ScCo2 (Fd-3m) by RPBE => spin moment of Sc 0.29 μB, spin moment of Co 1.24 μB
hcp scandium by r²SCAN+rVV10 => spin moment of Sc 0.45 μB
C15 Ni$_2$Sc by BEEF-vdW => spin moment of Sc 0.00 μB, spin moment of Ni 0.00 μB